Ba2TiSnO6 (P4/mmm), -1% equibiaxial strain in (001) by rigid-ion Morse (force field) => volume 13.3 Å³/atom
Hf7V (P-6m2), biaxially strained by +2% in the (0001) plane, cell otherwise fixed by GGA-PBEsol (remark: doubtful) => calculated band gap 0.00 eV